Simulation summary

ordered Mg₁.₅Zn₀.₅IrSi (P3m1, #156), V_{Ir}⁰ center (site 2 of 2), 32-atom supercell, referenced to the pure elements by r2SCAN+SOC (remark: doubtful) => defect formation energy 3.9 eV
D03 triiron silicide, As_{Fe} center (next to 4 Fe and 4 Si), 1-in-24 replacement by r2SCAN => substitution energy 1.6 eV
Sc3Cu4Sn2 (P31m), neutral Cu vacancy (6-fold site), 27-atom cell by PBEsol => near-Fermi-level density of states (DOS, window half-width ≈ 0.4 eV) 0.633 states/eV per atom
rubidium fluosilicate (Fm3̄m, #225), (110) surface, 11.9 Å thick by r2SCAN => theoretical Eg^dir 7.704 eV
Mo₁₀B₄AsP (I422, #97) by PBEsol => V/N 12 Å³ per atom
PtIn₂ (I4/mcm, #140), (101) surface, 6.4 Å thick by r2SCAN => near-Fermi-level density of states (DOS, window half-width ≈ 0.2 eV) 0.476 states/eV per atom
Sc₂MnS₄ (C2/m, #12), Au_{Mn} center, 1-in-4 replacement by PBEsol => substitution energy 1.8 eV
B19 WIr (Pmma, #51), (001) surface, 9.6 Å thick by r2SCAN => mean distance to the closest neighbouring atom 2.701 Å, separation of the film's two opposite outermost atomic planes 7.792 Å, shortest nearest-neighbor distance 2.683 Å